Computed values

- Sr2Ca3Mg3 in Immm, no. 71: r2SCAN meta-GGA magnetisation μ_0M 0.019 T, degree of spin polarisation at the Fermi energy 7 %
- AgCuF4 in I4/mcm, no. 140: r2SCAN meta-GGA distance to the convex hull 48 meV/atom, energy of cohesion 3.25 eV atom⁻¹, mass per unit volume 5.40 g/cm^3